DFT results

In₂Se₄Sr (No. 70), antisite indium on the strontium sublattice, site 16f at 0.12 0.37 0.12, in the growth that favours it most by r2SCAN+rVV10 with HSE06 band edges (remark: further charges may be stable) -> defect formation energy at mid-gap 1.09 eV